DFT results

We ran ωB97X-D3(BJ) on an intermediate of the gas-phase ligand exchange Sc(CH3)2Cl + Al(CH3)3 → Sc(CH3)3 + Al(CH3)2Cl (singlet, with both the old and the new bonds) and found that its ΔS(298 K, 1 bar) relative to separated reactants is -186.5 J/(mol K) and its sum of Hirshfeld charges on the atoms of the first reactant is -0.02 e.